Simulation summary

HSE06, on rev-vdW-DF2's cells gives monoclinic germanium monoarsenide a ΔEg (HSE06) at 1% in-plane tensile strain of -164 meV.